Simulation summary

When YN [P6_3/mmc] (NiAs-type starting geometry) is calculated with DFT (PBE), the formation enthalpy is -1.4 eV/atom. When YN (fcc, Fm-3m) is measured, the formation enthalpy is -71.5 kcal/mol (298 K). When ordered Ge1.5Si1.5N4 [R-3m] is calculated with GLLB-SC, the harmonic mean of the directional hole effective masses is 0.810 m0.